{"compound": "MnPbSeTe", "space_group": "P4mm", "method": "rVV10", "remark": "not the ground state", "cell volume per atom [A^3/atom]": 29.6}
{"compound": "AlIn₃AsSb₃", "space_group": "R3m", "method": "DFT (r2SCAN)", "cell volume per atom [A^3/atom]": 32.0}